Computed values

r2SCAN ΔSCF on r2SCAN+rVV10 geometries run on bare Rh(111), surface Rh atom (bonded to 9 Rh, and to O of the adsorbate; 0.1 Å above the adsorbate-free surface's top heavy atom) beside intact adsorbed SOCl2, coverage 1.01 per nm² (remark: at best metastable, as a reacted form is lower) finished: Fermi-referenced Rh 3d5/2 XPS binding energy calibrated to a single measured peak = 306.93 eV, Rh 3d5/2 binding energy shift relative to the substrate peak = -0.29 eV, initial-state part of BE(Rh 3d5/2) − BE(substrate Rh 3d5/2) = -0.33 eV, Rh 3d5/2 final-state shift vs. the substrate line = 0.04 eV